First-principles data

We ran r2SCAN+rVV10 on CdNpCl6 (space group C2/m, No. 12) and found that its magnetic moment per atom is 0.0 Bohr magnetons per atom.